Simulation summary

DFT (PBE) run on TiSSe (No. 186), 2D sheet, 1 ML finished: valence band maximum below the vacuum level = 6.16 eV
PBE0@PBE run on CdZnP2S6 (No. 5), neutral S interstitial (S(i)), cell size N_atoms = 30 finished: calculated largest eigenvalue gap in the neighborhood of the Fermi level = 3.315 eV, calculated E_LUMO − E_HOMO = 3.315 eV
HSE06 hybrid DFT run on Si3GeC2 (No. 9) (remark: doubtful: the step to a band edge, which was taken from another method's bands, may not hold here) finished: calculated bandgap = 0.77 eV
HSE03 run on MgB2TiO6 (R-3) finished: calculated largest eigenvalue gap in the neighborhood of the Fermi level = 4.203 eV, calculated E_LUMO − E_HOMO = 4.203 eV
TPSS run on Be2Zn3S4Se (No. 160) finished: calculated largest eigenvalue gap in the neighborhood of the Fermi level = 2.291 eV, calculated E_LUMO − E_HOMO = 2.291 eV
DFT (PBEsol) run on Hf2Zr2CN3 (No. 164) finished: C33 = 564.0 GPa, C44 = 130.2 GPa, ν_H = 0.243, aggregate compressional wave velocity V_P = 6.786 km/s, transverse sound velocity v_t of the polycrystalline aggregate = 3.952 km/s, θ_D from elastic constants = 573.2 K
PET-MAD-S 1.6 (machine-learned potential) run on lonsdaleite (C) (P63/mmc), (10-10) surface, 10.8 Å film, hydrogen-capped finished: γ (relative to bulk and molecular H2) = -0.646 J m⁻²
DFT (PBE) run on GaB6As (No. 5), neutral As antisite on the Ga site (As(Ga)) (site 1 of 2), 32-atom supercell, referenced to the pure elements finished: E_form = -0.80 eV